Calculated properties

* amorphous In-Zn-O with In:Zn = 2:1, In atom (bonded to 5 O; 3.92 Å from the defect) at interstitial H (charge +1; as a hydroxyl; nearest metals In at 2.6 Å, In at 2.6 Å, In at 2.9 Å, In at 3.4 Å and In at 3.5 Å): HSE06 on r²SCAN geometries (remark: such values missed their lab check, which had only other elements; a learned potential made the glass) QCC C_Q for In-115 265 MHz
* amorphous In-Zn-O with In:Zn = 5:1, In atom (bonded to 6 O; 2.55 Å from the defect) at interstitial H (charge +1; as a hydroxyl; nearest metals In at 2.4 Å, In at 2.6 Å, Zn at 2.8 Å, In at 2.8 Å and In at 2.8 Å): r2SCAN (remark: such values missed their lab check, which had only other elements; a learned potential made the glass; the sign means little, as η is near 1) QCC C_Q for In-115 -300 MHz, asymmetry parameter of the nuclear quadrupole interaction 0.92
* amorphous In-Ga-O with In:Ga = 3:1, In atom (bonded to 6 O at 2.06 to 2.47 Å), quenched, defect-free, sample ID 7: r2SCAN (remark: such values missed their lab check, which had only other elements; a learned potential made the glass) QCC C_Q for In-115 330 MHz, asymmetry parameter of the nuclear quadrupole interaction 0.22
* In₂O₃ in the amorphous state, In atom (bonded to 6 O at 2.03 to 2.41 Å), quenched, defect-free, sample ID 6: HSE06 on r²SCAN geometries (remark: such values missed their lab check, which had only other elements; a learned potential made the glass) QCC C_Q for In-115 301 MHz
* amorphous In-Ga oxide (In:Ga = 2:1), In atom (bonded to 6 O at 2.14 to 2.35 Å), defect-free, quenched sample 8: r2SCAN (remark: such values missed their lab check, which had only other elements; a learned potential made the glass; the sign means little, as η is near 1) QCC C_Q for In-115 175 MHz, asymmetry parameter of the nuclear quadrupole interaction 0.99
* amorphous mixed oxide of indium, gallium and zinc in the atomic proportions 3:1:1, In atom (bonded to 5 O and 1 H; to 6 O without the defect; 2.28 Å from the defect) at an O vacancy with one H 3.6 Å away (charge -1; as H on metal; the missing O was bonded to 3 In; the metals nearest to the vacant site are Ga at 1.7 Å, In at 1.7 Å, In at 2.3 Å, In at 3.1 Å and In at 3.1 Å): r2SCAN (remark: such values missed their lab check, which had only other elements; a learned potential made the glass; it may ionize in a larger cell; metals trap two of the electrons, and in HSE06 such forms are almost never as stable as charge +1) QCC C_Q for In-115 -318 MHz, asymmetry parameter of the nuclear quadrupole interaction 0.53
* amorphous mixed oxide of indium, gallium and zinc in the atomic proportions 3:2:1, In atom (with a share of the trapped electrons; neighbours O at 2.13, 2.21, 2.41 and 2.52 Å; nearest metal In at 2.87 Å; 5.37 Å from the defect) at interstitial H (charge -1; as a hydroxyl; nearest metals Ga at 2.3 Å, Zn at 2.6 Å, In at 2.7 Å, Ga at 2.7 Å and Ga at 3.0 Å): LAK on r²SCAN geometries (remark: such values missed their lab check, which had only other elements; a learned potential made the glass; it may ionize in a larger cell; metals trap two of the electrons, and in HSE06 such forms are almost never as stable as charge +1; the sign means little, as η is near 1) QCC C_Q for In-115 -245 MHz, asymmetry parameter of the nuclear quadrupole interaction 0.93
* amorphous In-Ga oxide (In:Ga = 1:2), In atom (bonded to 6 O at 2.02 to 2.50 Å), defect-free, quenched sample 7: r2SCAN (remark: such values missed their lab check, which had only other elements; a learned potential made the glass) QCC C_Q for In-115 287 MHz, asymmetry parameter of the nuclear quadrupole interaction 0.85